DFT results

| Compound | Functional | Remark | Electronic energy of reaction [eV] | Free energy of reaction, ΔG$_{r}$, at 200 °C and a partial pressure of 1 bar for each gas [eV] | Free energy of reaction, ΔG$_{r}$, at 300 °C and a partial pressure of 1 bar for each gas [eV] | Free energy of reaction, ΔG$_{r}$, at 400 °C and a partial pressure of 1 bar for each gas [eV] |
|---|---|---|---|---|---|---|
| the reaction RuF5(g) + 5/2 CH3CH(CH3)OH(g) → Ru(s) + 5/2 CH3C(CH3)O(g) + 5 HF(g) | RPBE//rev-vdW-DF2 | this method missed its lab check, putting depositions too far uphill | -2.69 | -5.71 | -6.28 | -6.85 |
| the reaction 11 Al(C2H5)3(g) + [RuCl4]2(g) → Ru2Al3(s) + 8 Al(C2H5)2Cl(g) + 17/2 C2H4(g) + 17/2 C2H6(g) | optB88-vdW//rev-vdW-DF2 | this method missed its lab check, putting depositions too far uphill | -14.05 | -22.32 | -23.97 | -25.55 |